{"compound": "KFeAs2", "space_group": "#11", "system": "double counting: fixed, kelvin: 600", "method": "PBEsol+DMFT at 600 K with a fixed double counting", "relative DMFT spectral weight of the magnetic ions at the poorer gap edge (taken as 0 for no gap or a gap set by a wide band) [%]": 0.0}
{"compound": "cubic SrVO3", "space_group": "#221", "system": "double counting: following, kelvin: 600", "method": "PBEsol+DMFT at 600 K", "relative DMFT spectral weight of the magnetic ions at the poorer gap edge (taken as 0 for no gap or a gap set by a wide band) [%]": 0.0}